Task: estimate the GGA-PBEsol result for CK4O6Ti (#5).
Answer: calculated band gap E_g 3.71 eV

Q: What does MS2 give for PdTe2 (P-3m1) (at 1 GPa) (remark: doubtful: it includes the strain energy of another functional's geometry)?
A: The enthalpy relative to the pyrite phase is -53.27 meV/atom.

Task: estimate the GGA-PBE result for Ge2Si2TaZr3 (#6).
Answer: mean atomic volume 17.7 A^3/atom

Q: What does PET-OMat-S (machine-learned potential) give for Al2As5BGaTl (#160)?
A: The formation energy from the elements is -0.06 eV per atom.

Q: What does MACE-MPA-0 (machine-learned potential) give for C3GePb3Sn (#6) (ε_biax = -2% in the (100) plane)?
A: The mean atomic volume is 20.7 A^3/atom.

Task: estimate the r²SCAN result for HfNZr (#6) (ε_biax = +0.75% in the (001) plane).
Answer: density of states within about 0.4 eV of the Fermi energy 0.439 states/eV per atom, strain energy 0.623 meV/atom and average of the two in-plane principal stresses (tension taken as positive) 2.616 GPa

Q: What does DFT-LDA give for Ga2Ta3 (#127)?
A: The density of states within about 0.2 eV of the Fermi energy is 0.342 states/eV per atom.

Q: What does GGA-PBEsol give for Al3InN7Sc3 (#107) ([110], [001] shear strain component = +6.75%) (remark: doubtful: the gap is so narrow that the bands may be inverted)?
A: The harmonic average of the effective mass of holes over crystal directions is 0.527 m_e.